First-principles data

orthorhombic BFe2Ni(111) surface in Pnma
functional: DFT-r2SCAN
surface energy γ: 2.43 J/m^2

orthorhombic GeNi2P(011) surface in Pbcm, NM calculation
functional: DFT-r2SCAN
surface energy γ: 1.26 J/m^2

Pt5Cu4 in P-3m1
functional: DFT-r2SCAN
G-modulus: 79 GPa
Young's modulus of elasticity: 212 GPa

cubic I6Rb2Si in Fm-3m
functional: r²SCAN+rVV10
heat of formation: -0.90 eV atom⁻¹

orthorhombic Cl2CrSe2V in Pmm2
functional: r²SCAN+rVV10
remark: the magnetic order is undecided
largest local moment: 2.85 Bohr magnetons
magnetization: 0.45 T
E(lowest non-FM order) − E(FM): 0.0 meV per magnetic atom

rhombohedral CFPa in R-3m
functional: DFT-r2SCAN
bulk modulus B: 158 GPa

monoclinic Ca2CrNbO6 in P21/c
functional: DFT-HSE06
theoretical smallest valence-to-conduction band separation at the same k-point: 3.77 eV

orthorhombic ordered Sr0.75Ca0.25S in Cmmm
functional: DFT-HSE06
theoretical smallest valence-to-conduction band separation at the same k-point: 3.43 eV

Ti4C3Sb in R-3m
functional: DFT-r2SCAN
average volume per atom: 12.6 A^3/atom

orthorhombic NaTe in Pbcn
functional: DFT-HSE06
net magnetization: 0.00 μB/atom

triclinic CaMn16O32 in P1
functional: r²SCAN+U
heat of formation: -1.92 eV atom⁻¹

orthorhombic Ba2GeSe in Cmcm
functional: r²SCAN+rVV10
average volume per atom: 34.9 A^3/atom

tetragonal Ba3CoO5 in I4/mcm
functional: r²SCAN+U
density: 5.92 g/cm^3
decomposition energy ΔE_d (compound minus competing phases): -12 meV/atom

monoclinic C5Nb2Ta4 in C2/m
functional: r²SCAN+DMFT at 600 K with a fixed double counting
smaller of the magnetic-ion shares of the valence and conduction band edge states in DMFT, taken as 0 when no gap exists or a wide band sets it: 0.00 %

monoclinic Fe7Hf2 in C2/m
functional: r²SCAN+DMFT at 600 K with a fixed double counting, paramagnetic
paramagnetic DMFT band gap: 0.0 eV
max. local √⟨m_z²⟩ (DMFT): 2.16 Bohr magnetons
largest long-lived local moment along one axis in paramagnetic DMFT: 1.32 Bohr magnetons

tetragonal Ba2HfO4 in I4/mmm
functional: DFT-r2SCAN
heat of formation: -3.42 eV atom⁻¹

zircon-type O4PSc in I41/amd
functional: DFT-r2SCAN
G-modulus: 88 GPa
Young's modulus of elasticity: 226 GPa

HfTa3N6 in P21/m
functional: DFT-r2SCAN
heat of formation: -1.38 eV atom⁻¹

rhombohedral AlCdSSb in R3m
functional: r²SCAN+rVV10
theoretical smallest valence-to-conduction band separation at the same k-point: 0.64 eV

tetragonal La3Si2 in P4/mbm
functional: DFT-PBEsol
theoretical energy band gap: 0.00 eV

hexagonal AgHf5Sn3 in P63/mcm
functional: DFT-PBEsol
bulk modulus B: 126 GPa

MgSO4 in Pnma
functional: DFT-HSE06
theoretical energy band gap: 7.93 eV

kotoite-type B2Mg3O6
functional: r²SCAN+rVV10
heat of formation: -2.93 eV atom⁻¹

orthorhombic AlSnV4 in Cmmm
functional: DFT-r2SCAN
average volume per atom: 15.3 A^3/atom

orthorhombic HfMnP in Pnma
functional: PBEsol+DMFT at 600 K with a fixed double counting, paramagnetic
paramagnetic DMFT band gap: 0.0 eV
max. local √⟨m_z²⟩ (DMFT): 2.50 Bohr magnetons
largest long-lived local moment along one axis in paramagnetic DMFT: 1.76 Bohr magnetons

hexagonal B3Co7Y2 in P6/mmm
functional: DFT-r2SCAN
density: 7.48 g/cm^3
decomposition energy ΔE_d (compound minus competing phases): 44 meV/atom
atomisation energy per atom: 5.30 eV atom⁻¹
total DOS at the Fermi energy: 0.51 per eV per atom

scheelite-type MoO4Sr
functional: AFQMC on cohesion (with the RPA's size correction)
cohesive energy from auxiliary-field quantum Monte Carlo: 5.87 eV atom⁻¹
relative correlation contribution to the cohesive energy: 49 %

orthorhombic Ni2W in Immm
functional: DFT-r2SCAN
heat of formation: -0.04 eV atom⁻¹

PbSiF6 in R-3m
functional: DFT-r2SCAN
heat of formation: -3.15 eV atom⁻¹

tetragonal Cs4I5In(301) surface in I4
functional: r²SCAN+rVV10
remark: perhaps lowered by a distortion
surface energy γ: 0.20 J/m^2

rhombohedral F6MoY in R-3
functional: DFT-r2SCAN
average volume per atom: 18.2 A^3/atom

tetragonal Al4Li3Rh in I4/mmm
functional: DFT-r2SCAN
average volume per atom: 14.0 A^3/atom